| compound | symmetry | system | method | remark | result |
|---|---|---|---|---|---|
| breakup of the free negative ion IrH(CO)3⁻ into Ir(CO)3 and H⁻ fragments | - | - | ωB97M-V//ωB97X-D3(BJ) | not checked against measurements | ΔE of dissociation at 0 K 3.96 eV |
| amorphous In-Ga oxide (In:Ga = 1:5) | - | Ga atom (bonded to 4 O; 2.33 Å from the defect) at interstitial H (charge +1; as a hydroxyl; nearest metals Ga at 2.3 Å, Ga at 2.6 Å, Ga at 2.6 Å, Ga at 2.7 Å and Ga at 2.9 Å) | r2SCAN | such values missed their lab check; a learned potential made the glass | C_Q (e²qQ/h) of ⁷¹Ga 4.5 MHz; quadrupolar asymmetry 0.74 |
| F on O's site in amorphous In-Ga-Zn oxide (In:Ga:Zn = 1:3:2) | - | Fermi level at the conduction band minimum, against ½F2 and ½O2 | HISS | a learned potential made the glass; not checked against measurements; some of its traps are shallow in r2SCAN, and may ionise in a larger cell | std. dev. of formation energy over sites, q = -1 0.48 eV |
| Hf/N-terminated HfN(100) with adsorbed Hf(HBr)NBr | - | - | rev-vdW-DF2 | the program warned about an electronic state | Bader charge on the adsorbate (net) -0.81 e; ΔΦ_ads at an area of 1.03 nm² per adsorbate 1.00 eV; highest harmonic wavenumber of the adsorbate 1100 cm-1 |
| amorphous Si44N62H26 (a model of SiN:H at 20 at.% H concentration) | - | one CH4 molecule, at rest in the lowest-energy site of one cell, centered 2.09 Å from the nearest atom of the pristine glass, shortest H–H contact 1.94 Å | r²SCAN+rVV10 | the glass is a bond-switching model | 7th highest harmonic normal-mode frequency of the gas species with the glass network fixed 1350 cm-1; 8th highest harmonic normal-mode frequency of the gas species with the glass network fixed 1330 cm-1; 9th highest harmonic normal-mode frequency of the gas species with the glass network fixed 1310 cm-1; 10th highest harmonic normal-mode frequency of the gas species with the glass network fixed 500 cm-1; 11th highest harmonic normal-mode frequency of the gas species with the glass network fixed 460 cm-1; 12th highest harmonic normal-mode frequency of the gas species with the glass network fixed 400 cm-1 |
| a Si dangling bond (backed by two Si and one O) near the interface of SiO2 on Si(001) under 1.5% biaxial compression | - | 0.8 Å into the Si from interface 2 | HSE06 | one site in one model | net spin magnetic moment in charge state 0 1 μ_B; nearest-neighbor distance of the Si atom, to O, charge state 0 1.634 Å; IAO charge of the Si atom, charge state 0 0.55 e; largest Hirshfeld-projected spin on any one atom, an Si atom, charge state 0 0.51 μ_B |
| the gas-phase dissociation MoCpCl2⁻ → MoCl2 + Cp⁻ | - | - | ωB97M-V//ωB97X-D3(BJ) | not checked against measurements | ΔE of dissociation at 0 K 3.80 eV |
| HfZrO4 | Pc, no. 7 | F–W defect pair (F(O)–W(Hf)), ordered phase of the alloy, minimum-energy defect configuration at each q | DD-r²SCAN | the supercell may bias an open shell's anisotropy; not checked against measurements | P_min (q = -1, EF at VBM), lowest principal value of the elastic dipole tensor Pij (P > 0 for expansion) 3.0 eV; second-largest principal value of the elastic dipole tensor Pij at q = -1 with the Fermi level at the valence band edge (positive sign for expansion) 7.6 eV; maximum principal elastic dipole, charge -1, EF − E_VBM = 0 (positive for expansion) 11.3 eV |
| hydroxyl-covered wurtzite-type ZnO(0001) bearing 5.6 bridge-bonded OH groups per square nanometer | - | surface Zn atom (bonded to 3 O, and to O of the adsorbate; 1.3 Å below the adsorbate-free surface's top heavy atom) beside intact adsorbed EtOH, surface concentration Γ = 0.92 nm⁻² | r²SCAN ΔSCF on r²SCAN+rVV10 geometries | the slab has an unscreened polarization field; the slab's own field lowers the top's lines by roughly 0.2 eV against the substrate's; at best metastable, as a reacted form is lower; a bond of the surface opens | EB(Zn 2p3/2) − EB(substrate Zn 2p3/2) 0.46 eV; initial-state contribution to the substrate-referenced zinc 2p3/2 binding-energy shift 0.26 eV |
| amorphous SiO2 functionalized with 4.1 Si-CH3 groups per square nanometer | - | reaction Hf(MeCp)2Me(OMe) → Hf(MeCp)2(OMe)* + Me* (opening one of the surface's Si-O bonds; Hf(MeCp)2Me(OMe) = methoxo(methyl)bis(methylcyclopentadienyl)hafnium), 1.45 nm² periodic slab model | HSE06-D3(BJ)//r²SCAN+rVV10 | not checked against measurements; may include the release of crowding strain; one patch of a glass that a learned potential made; the slab may have a lower form | reaction energy to the adsorbed products relative to the separated reactants (annealed surface) -1.08 eV |
| amorphous InGaZnO4 (cooled at 270 K/ps) | - | In atom (bonded to 5 O and 1 H; to 6 O without the defect; 1.97 Å from the defect) at an O vacancy holding one H (charge +1; as H on metal; the missing O was bonded to 2 In and 2 Ga; nearest metals Ga at 1.8 Å, In at 2.1 Å, Ga at 2.3 Å, In at 2.5 Å and In at 3.6 Å) | r2SCAN | not checked against measurements; a learned potential made the glass; without the cell's charged background, about 0.2 eV higher per unit of positive charge; with the core hole its sign may differ | initial-state In 1s core-level shift (CLS) from the mean In binding energy in the defect-free film 0.05 eV; In 1s binding energy shift without final-state effects, relative to the same atom in the absence of the defect 0.50 eV |
| V_O with added F near the a-HfO2/a-InGaZn4O7 interface | - | 2.7 Å from interface 1 on the amorphous InGaZn4O7 side | r2SCAN | one site in one model; includes a wider rearrangement of the stack; a lower structure may be missing; not checked against measurements | E_bind of F (isolated-atom reference, positive = stable against loss of the atom), EF at the amorphous InGaZn4O7 VBM 3.26 eV; Eb(F) at EF = midgap of a-InGaZn4O7 (vs. free F atom, Eb > 0 means bound) 3.92 eV; energy released on binding a free F atom, with the Fermi level at the conduction-band minimum of amorphous InGaZn4O7 4.58 eV |
| the gas-phase dissociative electron attachment e⁻ + TiI → Ti + I⁻ | - | - | r²SCAN-D4//ωB97X-D3(BJ) | not checked against measurements; a ground state's spin is unsure | thermochemical reaction threshold ΔE(0 K) 0.74 eV |
| AlN(10-10), with one NH2 on each top Al and one H on each top N | - | band of the N-C stretch of CH2 bonded to C and N (mixed with the N-C stretch of CH3 bonded to N; skeletal bend at Hf bonded to five N; one mode per cell) at the reacting site after the step N-H* + Hf(NEtMe)4 → N-Hf(NEtMe)3* + HNEtMe, 0.9 nm² cell | rev-vdW-DF2 | not checked against measurements; the product may have lower forms | IR intensity per cell with the field normal to the surface 13 km/mol |
| RhAl | Pm-3m, no. 221 | B in an interstitial position, most favorable position, B surrounded by 2 Rh and 4 Al atoms | r2SCAN | rough, from a coarse k-mesh | relaxation volume ΔV_rel 14.0 Å³ |
| gaseous SeMeBr⁻ | - | doublet, anion of: bromo(methyl)selenium | ωB97X-D3(BJ) | - | Se–C interatomic distance 1.944 Å; Se–Br interatomic distance 2.943 Å; ∠Br–Se–C 85 ° |
| CrB-type ZrSi | - | - | RPBE + Boltzmann transport | the same calculation in r2SCAN missed its lab check | electron-phonon resistivity at 373 K along [100] 20.1 μΩ·cm; b-axis phonon-limited resistivity at 373 K 19.4 μΩ·cm; ρc(373 K), phonon-limited 15.2 μΩ·cm; direction-averaged phonon-limited resistivity at 373 K 18.0 μΩ·cm |
| Mo | Im-3m, no. 229 | substitutional Rh on the Mo site at the maximum of the generalized stacking fault energy (GSFE) curve for 1/2[11-1] slip on the (112) plane | r2SCAN | - | QTAIM charge of Rh in the site adjacent to the fault plane -0.94 e; shortest interatomic distance from Rh at the site adjacent to the fault plane (closest site) 2.638 Å; rhodium Bader net charge away from the fault (bulk-like site) -0.96 e; nearest-neighbor distance of Rh far from the fault 2.761 Å; ΔV_rel at a site remote from the fault plane -1.6 Å³ |
| reaction Ti(N(CH3)2)2Cp(NH)* → Ti(N(CH3)2)2CpN* + H* on N/Ti-terminated TiN(100) | - | - | r²SCAN+rVV10//rev-vdW-DF2 | the same calculation in rev-vdW-DF2 missed its lab check | transition-state energy relative to the adsorbed reactant 1.64 eV |
| pre-reaction complex of the gas-phase oxidative addition Co(CO)2(NO) + H2O → CoH(OH)(CO)2(NO) | - | S = 0 | ωB97M-V//ωB97X-D3(BJ) | not checked against measurements; spin-contaminated | H − H(separated reactants) at 298 K -52.3 kJ/mol |
| AuAl | P2_1/m, no. 11 | Al_Au–Au_i defect pair, minimum-energy arrangement from the configurations searched, β (deg) = 92 | PBEsol + dilute-defect thermodynamics | not checked against measurements | effective defect formation energy E_f,eff from the local Arrhenius slope of concentration at 300 °C, stoichiometric compound 2.00 eV; E_f^eff (300 °C, 0.2 at.% excess Al) 1.51 eV; E_f^eff (300 °C, 0.2 at.% excess Au) 2.48 eV |
| rutile TiO2 with 2 Al for Ti and 1 O vacancy in 16 formula units | - | lowest arrangement found, (110) film clamped to the lattice of RuO2, space group Cm, the ideal rutile cell's axes a ≤ b | r²SCAN+rVV10 | not checked against measurements; the rutile cell can't hold a distortion that may lower it; for one orientation of the dopants; the cell is polar, so this may be a frozen ferroelectric's response; undoped rutile TiO2 comes out much too soft; includes local shifts around the defects | P_ionic from formal oxidation states 21.1 μC/cm² |
| chlorine-terminated Si(110) surface | - | band of the Si-Cl stretch of Cl bonded to Si (one mode per cell) at the reacting site before the step H(g) + Cl* → HCl(g) (at a surface Si atom), slab model with a cell area of 1.3 nm² | PBEsol | - | harmonic frequency ω 545 cm-1 |
| gas-phase reaction IrCp(CO)(SMe2) → IrCp(CO) + Me2S | - | - | CCSD(T)//PBE0-D3(BJ) | not checked against measurements; a ground state's spin is unsure | bond dissociation enthalpy (BDE) at 298 K 217.9 kJ/mol |